According to HISS, orthorhombic BaIrAl4 (space group #51) has a calculated band gap of 0.00 eV.